{"formula": "Y4Pd3Pt", "sg": "Pmm2", "xc": "r2SCAN meta-GGA", "mean Bader charge on yttrium atoms [e]": 1.68, "mean Bader charge on palladium atoms [e]": -1.59, "mean Bader charge on platinum atoms [e]": -1.93}
{"formula": "Y5TiN6", "sg": "C2/m", "xc": "r2SCAN meta-GGA", "optical dielectric constant (real part, 633 nm)": 6.5, "imaginary dielectric function ε_2(633 nm)": 1.6}
{"formula": "Sc5Ni4Ru", "sg": "P4/mmm", "xc": "r2SCAN meta-GGA", "second-order elastic constant C11 [GPa]": 203, "second-order elastic constant C12 [GPa]": 78.8, "second-order elastic constant C13 [GPa]": 89.4, "second-order elastic constant C33 [GPa]": 178, "second-order elastic constant C44 [GPa]": 52.6, "second-order elastic constant C66 [GPa]": 50.6}
{"formula": "Ba6Bi2PS", "sg": "P2_1/c", "xc": "r2SCAN+rVV10", "shortest Ba–P distance [Å]": 3.10, "shortest Ba–S distance [Å]": 3.11, "shortest Ba–Bi distance [Å]": 3.54}
{"formula": "SrAu11Ga", "sg": "C2/m", "xc": "r2SCAN meta-GGA", "V_zz(Sr) [×10²¹ V/m²]": -0.77, "asymmetry parameter of the electric field gradient at Sr": 0.46, "abs(C_Q) for Sr [MHz]": 5.71, "max. NQR freq. (Sr) [MHz]": 0.935, "V_zz(Ga) [×10²¹ V/m²]": -10.1, "asymmetry parameter of the electric field gradient at Ga": 0.21}
{"formula": "Ca2AgGa2", "sg": "P4/mbm", "xc": "r2SCAN meta-GGA", "absorptive part of the interband relative permittivity at 0.5 eV": 58, "absorptive part of the interband relative permittivity at 0.75 eV": 58, "absorptive part of the interband relative permittivity at 1 eV": 46, "absorptive part of the interband relative permittivity at 1.25 eV": 35, "absorptive part of the interband relative permittivity at 1.5 eV": 21, "absorptive part of the interband relative permittivity at 2 eV": 11}
{"formula": "Rb2UOS3", "sg": "Immm", "xc": "r2SCAN shifted to the HSE06 gap + spin-orbit coupling", "theoretical absorption onset relative to the band gap [eV]": 0.08, "absorption threshold for vertical transitions at α = 10 μm⁻¹ [eV]": 2.28, "coefficient of direct absorption for 589 nm light [per μm]": 6.1, "theoretical maximum power conversion efficiency of a 0.5 μm thick solar cell from direct absorption [%]": 31.2}
{"formula": "BaSrSnSe4", "sg": "Ama2", "xc": "r2SCAN+rVV10 shifted to the HSE06 gap", "long-wavelength limit of the optical refractive index n_∞": 2.37, "high-frequency dielectric constant ε_∞": 5.61, "refractive index at a wavelength of 589 nm": 2.55, "double refraction at long wavelengths": 0.080, "optical birefringence at 589 nm": 0.099, "ν_d": 8.6}
{"formula": "Sr4GaTaO8", "sg": "Cmmm", "xc": "r2SCAN meta-GGA", "ΔE(VB1–VB2) [eV]": 0.05}
{"formula": "NaGa(SeO4)2", "sg": "C2/m", "xc": "r2SCAN meta-GGA", "abs(C_Q) for Ga [MHz]": 11.0, "max. NQR freq. (Ga) [MHz]": 5.71, "V_zz(Se) [×10²¹ V/m²]": -6.58, "asymmetry parameter of the electric field gradient at Se": 0.33}
{"formula": "AgAuTeS3", "sg": "P2_1/m", "xc": "r2SCAN meta-GGA", "B/G": 2.09, "speed of longitudinal sound waves [km s⁻¹]": 2.97, "v_t [km s⁻¹]": 1.61, "Debye sound velocity v_D [km s⁻¹]": 1.79, "Θ_D [K]": 187, "minimum phonon thermal conductivity [W/mK]": 0.42}
{"formula": "CaNiGa", "sg": "Pnma", "xc": "r2SCAN meta-GGA", "3d orbital population per Ni atom (occupied states)": 9.0, "normalized first moment of the occupied Ni 3d projected density of states about E_F [eV]": -1.64, "4s orbital population per Ga atom (occupied states)": 1.5, "normalized first moment of the occupied Ga 4s projected density of states about E_F [eV]": -6.38, "4p orbital population per Ga atom (occupied states)": 2.8, "normalized first moment of the occupied Ga 4p projected density of states about E_F [eV]": -2.20}
{"formula": "NbPdCu4", "sg": "F-43m", "xc": "r2SCAN meta-GGA", "average atomic basin volume of niobium from Bader analysis [Å³]": 14.0, "average atomic basin volume of palladium from Bader analysis [Å³]": 17.1, "average atomic basin volume of copper from Bader analysis [Å³]": 11.6}
{"formula": "Ni5InP", "sg": "P4/mmm", "xc": "r2SCAN meta-GGA", "K_0 [GPa]": 189}
{"formula": "CaCoZnP", "sg": "P4/nmm", "xc": "r2SCAN meta-GGA", "CIE L*": 79, "CIELAB a* (+ red, − green)": 2, "b* value": 4, "chroma C*": 4}
{"formula": "Fr2NaEuBr6", "sg": "Fm-3m", "xc": "r2SCAN+rVV10", "volume [Å3/atom]": 36.5}
{"formula": "SrCa2Pd3Pt6", "sg": "R-3m", "xc": "r2SCAN meta-GGA", "volume-normalised absorption cross-section of a small spherical particle in water over 400–700 nm [μm²/μm³]": 19, "volume-normalised absorption cross-section of a small spherical particle in water over 700–1350 nm [μm²/μm³]": 4.3}
{"formula": "LiLa2Rh4P3", "sg": "P-4m2", "xc": "r2SCAN meta-GGA", "unscreened Drude plasma energy [eV]": 2.63, "minimum unscreened plasma energy over polarizations [eV]": 1.75, "lowest plasmon energy [eV]": 15.14, "total solar absorptance of an opaque surface [%]": 50, "T_vis of a 10 nm film [%]": 30, "energy width ΔE of the hyperbolic window [eV]": 0.00}
{"formula": "BaGa3Al4", "sg": "P4/mmm", "xc": "r2SCAN meta-GGA", "D(E_F) [per eV per atom]": 0.18}
{"formula": "InSnCl3", "sg": "R-3", "xc": "r2SCAN+rVV10", "enthalpy of formation [eV atom⁻¹]": -1.11}
{"formula": "Na2CeYS4", "sg": "P2/m", "xc": "r2SCAN meta-GGA", "theoretical bandgap [eV]": 0.70}
{"formula": "CaSb2O4", "sg": "C2/m", "xc": "r2SCAN+rVV10 shifted to the HSE06 gap", "n(589 nm) at 3° from the a axis": 2.08, "refractive index (589 nm, nearly ⊥ ab plane)": 2.13, "n_b(589 nm)": 2.24}
{"formula": "LiPbPuO5", "sg": "C2/c", "xc": "r2SCAN+U", "mean Bader charge on lithium atoms [e]": 0.91, "mean Bader charge on lead atoms [e]": 1.49, "mean Bader charge on plutonium atoms [e]": 2.77, "mean Bader charge on oxygen atoms [e]": -1.03}
{"formula": "VMnPd3", "sg": "C2/c", "xc": "r2SCAN meta-GGA", "abs(C_Q) for Mn [MHz]": 7.62, "max. NQR freq. (Mn) [MHz]": 2.02}
{"formula": "TlBa2TaO6", "sg": "I4/m", "xc": "r2SCAN meta-GGA", "V_zz(Tl) [×10²¹ V/m²]": 1.39, "asymmetry parameter of the electric field gradient at Tl": 0.00, "V_zz(Ba) [×10²¹ V/m²]": -4.15, "asymmetry parameter of the electric field gradient at Ba": 0.00, "abs(C_Q) for Ba [MHz]": 23.7, "max. NQR freq. (Ba) [MHz]": 11.9}
{"formula": "RaLuAgS3", "sg": "C2/m", "xc": "r2SCAN meta-GGA", "ΔE(VB1–VB2) [eV]": 0.47}
{"formula": "NaFe3Cl9", "sg": "Cc", "xc": "r2SCAN+U+rVV10", "shortest Fe–Cl distance [Å]": 2.16, "shortest Na–Cl distance [Å]": 2.66}
{"formula": "NiRhAs6", "sg": "C2/m", "xc": "r2SCAN meta-GGA", "bare plasma frequency ω_pl [eV]": 2.27, "v_F,rms [×10⁵ m/s]": 3.02, "electrical resistivity times electron MFP [×10⁻¹⁶ Ω m²]": 31.7, "smallest principal plasma frequency [eV]": 2.02, "largest intraband plasma frequency [eV]": 2.40, "ρ_0λ along the best axis [×10⁻¹⁶ Ω m²]": 26.7}
{"formula": "Hf5TaRu6", "sg": "Immm", "xc": "r2SCAN meta-GGA", "theoretical band gap including spin-orbit coupling [eV]": 0.00}
{"formula": "Y3Pt7Ge2", "sg": "Cmmm", "xc": "r2SCAN meta-GGA", "shortest Pt–Ge distance [Å]": 2.40, "shortest Y–Pt distance [Å]": 2.87}
{"formula": "Pt12Cu3Ga", "sg": "P4/mmm", "xc": "r2SCAN meta-GGA", "mean Bader charge on platinum atoms [e]": -0.21, "mean Bader charge on copper atoms [e]": 0.51, "mean Bader charge on gallium atoms [e]": 1.03}
{"formula": "CaWF5", "sg": "C2/c", "xc": "r2SCAN+U", "volume [Å3/atom]": 16.0}